r2SCAN+rVV10 run on BaSrPb2Br8 in Pmmm, No. 47 finished: volume = 33.9 Å³ per atom
DFT-r2SCAN run on Sr2AuZn7 in P-4m2 finished: absorption of a small sphere in water (400 to 700 nm) = 23 μm²/μm³, absorption of a small sphere in water (700 to 1350 nm) = 3.5 μm²/μm³